{"formula": "orthorhombic Mg6Au2Al", "sg": "Immm", "xc": "DFT-r2SCAN", "colour CIELAB (L*)": 93, "colour CIELAB (a*)": -1, "colour CIELAB (b*)": 1, "colour CIELAB (C*)": 1}
{"formula": "rhombohedral Rh10GeAs4", "sg": "R-3m", "xc": "DFT-r2SCAN", "colour CIELAB (L*)": 76, "colour CIELAB (a*)": -7, "colour CIELAB (b*)": 8, "colour CIELAB (C*)": 11}
{"formula": "monoclinic La3Ir2In3", "sg": "C2/m", "xc": "DFT-r2SCAN", "colour CIELAB (L*)": 77, "colour CIELAB (a*)": 0.00, "colour CIELAB (b*)": 5, "colour CIELAB (C*)": 5}
{"formula": "Ca2AuIn", "sg": "P4/mmm", "xc": "DFT-r2SCAN", "colour CIELAB (L*)": 79, "colour CIELAB (a*)": 5, "colour CIELAB (b*)": 11, "colour CIELAB (C*)": 12}
{"formula": "Y2MgAg3", "sg": "P-3m1", "xc": "DFT-r2SCAN", "colour CIELAB (L*)": 77, "colour CIELAB (a*)": 3, "colour CIELAB (b*)": 18, "colour CIELAB (C*)": 18}
{"formula": "CaMgAu4Zn2", "sg": "R-3m", "xc": "DFT-r2SCAN", "colour CIELAB (L*)": 90, "colour CIELAB (a*)": 1, "colour CIELAB (b*)": 12, "colour CIELAB (C*)": 12}
{"formula": "monoclinic BiIr4S8", "sg": "C2/m", "xc": "DFT-r2SCAN", "colour CIELAB (L*)": 73, "colour CIELAB (a*)": -1, "colour CIELAB (b*)": 0.00, "colour CIELAB (C*)": 1}
{"formula": "tetragonal Mn6NiPt", "sg": "P4/mmm", "xc": "DFT-r2SCAN", "colour CIELAB (L*)": 77, "colour CIELAB (a*)": 0.00, "colour CIELAB (b*)": -1, "colour CIELAB (C*)": 1}
{"formula": "Ra2CeIrO6", "sg": "Fm-3m", "xc": "DFT-r2SCAN", "colour CIELAB (L*)": 45, "colour CIELAB (a*)": 2, "colour CIELAB (b*)": 3, "colour CIELAB (C*)": 4}
{"formula": "Y4Sb2PS", "sg": "P2/m", "xc": "r2SCAN+rVV10", "colour CIELAB (L*)": 63, "colour CIELAB (a*)": 2, "colour CIELAB (b*)": -3, "colour CIELAB (C*)": 4}
{"formula": "ZrNi5P2", "sg": "Immm", "xc": "DFT-r2SCAN", "colour CIELAB (L*)": 76, "colour CIELAB (a*)": 2, "colour CIELAB (b*)": 10, "colour CIELAB (C*)": 10}
{"formula": "tetragonal Y4ZnAl3", "sg": "P4/mmm", "xc": "DFT-r2SCAN", "colour CIELAB (L*)": 82, "colour CIELAB (a*)": 2, "colour CIELAB (b*)": 2, "colour CIELAB (C*)": 2}
{"formula": "rhombohedral Sc2AsSe", "sg": "R-3m", "xc": "DFT-r2SCAN", "colour CIELAB (L*)": 60, "colour CIELAB (a*)": -1, "colour CIELAB (b*)": -6, "colour CIELAB (C*)": 6}
{"formula": "hexagonal Sc3IrAl3Si2", "sg": "P-62m", "xc": "DFT-r2SCAN", "colour CIELAB (L*)": 76, "colour CIELAB (a*)": 3, "colour CIELAB (b*)": 0.00, "colour CIELAB (C*)": 3}
{"formula": "tetragonal SrMg2PtZn", "sg": "I4mm", "xc": "DFT-r2SCAN", "colour CIELAB (L*)": 87, "colour CIELAB (a*)": -5, "colour CIELAB (b*)": 11, "colour CIELAB (C*)": 12}
{"formula": "orthorhombic La2Pt3Si", "sg": "Pmm2", "xc": "DFT-r2SCAN", "colour CIELAB (L*)": 75, "colour CIELAB (a*)": 3, "colour CIELAB (b*)": 5, "colour CIELAB (C*)": 5}